Task: estimate the DFT-PBE result for ordered Sn0.25Si0.75O2 (Pmmm).
Answer: total-energy difference E − E(ordered Immm) 46.61 meV/atom

Q: What does PBEsol+D3(BJ) give for ordered Ge0.25Si0.75O2 (Pmmm) (remark: doubtful: it includes the strain energy of another functional's geometry)?
A: The total-energy difference E − E(ordered Immm) is 8.004 meV/atom.